Calculated properties

Compound; Space group; Theory; Bulk modulus B_0 [GPa]; measured
niobium cobalt carbide Nb2Co21C6; Fm-3m; DFT-PBEsol; 304; -
NaLiGa2Ge2Se8; P-4; r²SCAN+rVV10; 27; -
Hf4TaC4N; I4/m; DFT-r2SCAN; 271; -
(NH4)2Cd(NH3)2(C2O4)Cl2; P-1; r²SCAN+rVV10; 13; -
tin oxide Sn5O6; P2/c; r²SCAN+rVV10; 38; -
Cm2MoO6; C2/c; r²SCAN+U; 110; -
ScTi6C3O6; P-31m; DFT-r2SCAN; 177; -
Mo4CoIr3 intermetallic; Pmm2; DFT-r2SCAN; 294; -
strontium lanthanum oxide Sr29La2O32; C2/m; DFT-r2SCAN; 92; -
barium molybdenum nitride Ba4Mo14N21; P-6; DFT-r2SCAN; 217; -
ordered Hg0.5Cd0.5S; I-42d; r²SCAN+rVV10; 62; -
Al3BN4; Pmn21; DFT-r2SCAN; 241; -
Ba2AuAs; Fm-3m; DFT-r2SCAN; 39; -
FeO(OH); P-1; r²SCAN+U; 88; FeO(OH) (goethite, Pnma): bulk modulus 140.3 GPa (298 K, fitted with K' = 4.6, diamond anvil cell XRD)
LiScNiSn; F-43m; DFT-r2SCAN; 99; -
scandium indium gallium nitride ScInGa2N4; Pc; DFT-r2SCAN; 167; -
TiNi5Pt5ZnAl8; I-4m2; DFT-PBEsol; 188; -
Y2MgGeO6; Pmc21; DFT-r2SCAN; 146; -
LiCr4N5; I4/m; DFT-r2SCAN; 239; -
lithium titanium antimonide LiTi5Sb3; P63/mcm; DFT-r2SCAN; 100; -
thorium titanium nitride Th2TiN3; Immm; DFT-r2SCAN; 198; -
lanthanum beryllium silicide La2Be30Si3; P-6; DFT-PBEsol; 109; -
Sc4Ru2ZnGa intermetallic; P4/mmm; DFT-r2SCAN; 120; -
thallium titanium oxide Tl2Ti5O11; C2/m; r²SCAN+U+rVV10; 131; -